Simulation summary

[r2SCAN] Rh2O3(II)-type In2O3, -1.5% biaxial strain parallel to (010): strain-induced change in total energy = 5.387 meV per atom, mean in-plane normal stress in the tension-positive convention = -4.750 GPa
[r2SCAN] monoclinic Ag2S3Si in #9, uniaxially strained by -1% along [010]: strain-induced change in total energy = 0.399 meV per atom, σ_uniaxial (tensile > 0) = -0.587 GPa
[PET-OMat-S (machine-learned potential)] orthorhombic ordered Sn0.25Si0.75 in #59, -0.75% biaxial strain parallel to (010): strain-induced change in total energy = 1.300 meV per atom, mean in-plane normal stress in the tension-positive convention = -1.167 GPa
[PBEsol+D3] tetragonal ordered Mg0.5Cd0.5Te in #115, +1.2% biaxial strain parallel to (001): strain-induced change in total energy = 0.879 meV per atom, mean in-plane normal stress in the tension-positive convention = 0.392 GPa
[r2SCAN] wolframite-type O4ScTa in #13, uniaxially strained by -3% along [010]: strain-induced change in total energy = 5.907 meV per atom, σ_uniaxial (tensile > 0) = -5.404 GPa
[PET-MAD-S 1.6 (machine-learned potential)] orthorhombic ordered PbSe0.5Te0.5 in #25, uniaxially strained by +1.6% along [010]: strain-induced change in total energy = 2.240 meV per atom, σ_uniaxial (tensile > 0) = 1.350 GPa
[PBEsol] orthorhombic AlBiInSb in #25, (010) in-plane biaxial strain of -2.4%, no out-of-plane cell relaxation: strain-induced change in total energy = 12.77 meV per atom, mean in-plane normal stress in the tension-positive convention = -2.700 GPa
[r2SCAN] rhombohedral AlAsCdSe in #160, -2% biaxial strain parallel to (0001): strain-induced change in total energy = 8.241 meV per atom, mean in-plane normal stress in the tension-positive convention = -2.557 GPa
[r2SCAN] β-Ge3N4 in #176, -3% biaxial strain parallel to (10-10): strain-induced change in total energy = 26.64 meV per atom, mean in-plane normal stress in the tension-positive convention = -11.86 GPa
[MS-PBEl] AlPS3Se in P1, +1.6% biaxial strain in the (001) plane: strain-induced change in total energy = 0.789 meV per atom, mean in-plane normal stress in the tension-positive convention = 0.363 GPa
[HSE06] Pt8NiPd in P4/m, +1.6% biaxial strain in the (001) plane (remark: doubtful): strain-induced change in total energy = 6.236 meV per atom, mean in-plane normal stress in the tension-positive convention = 3.965 GPa
[PET-OMat-S (machine-learned potential)] tetragonal ordered BeSn0.5Si0.5As2 in #82, +0.8% biaxial strain parallel to (110): strain-induced change in total energy = 1.303 meV per atom, mean in-plane normal stress in the tension-positive convention = 1.208 GPa
[LDA] Ba4SeTe3 in Pmmm, -0.8% biaxial strain in the (001) plane: strain-induced change in total energy = 1.298 meV per atom, mean in-plane normal stress in the tension-positive convention = -0.565 GPa
[LDA] triclinic AsSSi in #2, uniaxially strained by +2.4% along [100] (remark: doubtful: it relaxed to a cell whose proportions differ from the given one's by over 8%): strain-induced change in total energy = 1.009 meV per atom, σ_uniaxial (tensile > 0) = 0.684 GPa
[r²SCAN+rVV10] Hf3PtS3Se5 in P3m1, -1% biaxial strain in the (0001) plane: strain-induced change in total energy = 2.509 meV per atom, mean in-plane normal stress in the tension-positive convention = -1.756 GPa
[PBEsol] VPbO2 in R-3m, +2% uniaxial strain along [1-100] (remark: doubtful): strain-induced change in total energy = -2.978 meV per atom
[PET-OMAD-S (machine-learned potential)] Al2InP3 in P6322, -1.2% biaxial strain in the (10-10) plane: strain-induced change in total energy = 2.274 meV per atom, mean in-plane normal stress in the tension-positive convention = -1.769 GPa
[mBEEF] FrYSe2 in R-3m, -0.8% uniaxial strain along [11-20]: strain-induced change in total energy = 0.473 meV per atom, σ_uniaxial (tensile > 0) = -0.445 GPa
[PET-OMat-S (machine-learned potential)] monoclinic C4Ca3Co in #12, +1% biaxial strain parallel to (100) (remark: doubtful: it relaxed to a cell whose proportions differ from the given one's by over 8%): strain-induced change in total energy = 0.905 meV per atom, mean in-plane normal stress in the tension-positive convention = 0.876 GPa
[OFR2] zinc-blende AlP in #216, +0.5% biaxial strain parallel to (110): strain-induced change in total energy = 0.492 meV per atom, mean in-plane normal stress in the tension-positive convention = 0.904 GPa
[r2SCAN] tetragonal ordered In0.25Ga0.25Al0.5P in #111, +2.4% [001] uniaxial strain, lateral dimensions fixed: strain-induced change in total energy = 4.715 meV per atom, σ_uniaxial (tensile > 0) = 2.937 GPa
[r2SCAN] trigonal ordered Cd0.75Hg0.25S0.5Te0.5 in #156, uniaxially strained by +2% along [0001]: strain-induced change in total energy = 2.243 meV per atom, σ_uniaxial (tensile > 0) = 1.186 GPa
[r2SCAN] orthorhombic ordered In0.75Al0.25As0.5Sb0.5 in #25, uniaxially strained by +1% along [010]: strain-induced change in total energy = 0.697 meV per atom, σ_uniaxial (tensile > 0) = 0.738 GPa
[PET-OMAD-S+D3(BJ) (machine-learned potential)] trigonal ordered Ga0.5Al0.5Se0.5S0.5 in #156, (0001) in-plane biaxial strain of -3%, no out-of-plane cell relaxation: strain-induced change in total energy = 17.59 meV per atom, mean in-plane normal stress in the tension-positive convention = -4.670 GPa